- RhF6(ads) → RhF5(ads) + F(ads) on Rh(111) at a CO precoverage of 7.9 nm⁻², simulation cell of 1.01 nm² in the surface plane: harmonic transition-state theory on optB88-vdW//rev-vdW-DF2 (remark: the same calculation in rev-vdW-DF2 missed its lab check on clean surfaces' barriers; any barrier to entering the layer is left out; may be too fast, as any rise to the separated fragments isn't counted) log10 of the reaction probability per collision from the gas (300 °C, if the layer doesn't block it) 0.0
- reaction Mo(PhEt)2* → Mo(cyclo[C(CHCH3)CHCHCHCHCH])(PhEt)* + H* on Mo(321) precovered with 7.8 O per nm², 1.67 nm² cell, PhEt: ethylbenzene: harmonic transition-state theory on RPBE//rev-vdW-DF2 (remark: may be too fast, as any rise to the separated fragments isn't counted) log10 of the reaction probability per collision from the gas (300 °C, if the layer doesn't block it) -18.2
- the reaction SiH3N(CH3)2* → SiH2N(CH3)2* + H* on Ni/Si-terminated NiSi(111) precovered with 8.6 CO per nm², 1.16 nm² cell: harmonic transition-state theory on r²SCAN+rVV10//rev-vdW-DF2 (remark: the same calculation in rev-vdW-DF2 missed its lab check on clean surfaces' barriers; the barrier may be too high, as the path starts above the reactants' lowest state; the surface itself rearranges; the layer rearranges into a higher form than its reference, and a lower one may exist; may be too fast, as any rise to the separated fragments isn't counted) log10 of the reaction probability per collision from the gas (300 °C, if the layer doesn't block it) -9.2
- reaction Ru(C2H5)Cp(CO)2* → Ru(C2H4)Cp(CO)2* + H* on Ru(10-15) precovered with 8.9 O per nm², simulation cell of 1.69 nm² in the surface plane: harmonic transition-state theory on r²SCAN+rVV10//rev-vdW-DF2 (remark: the same calculation in rev-vdW-DF2 missed its lab check on clean surfaces' barriers; the layer has a lower arrangement that the search missed; the layer rearranges into a higher form than its reference, and a lower one may exist; the search may have missed a lower arrangement of the layer; may be too fast, as any rise to the separated fragments isn't counted; further bonds break past the saddle) log10 of the reaction probability per collision from the gas (300 °C, if the layer doesn't block it) -0.2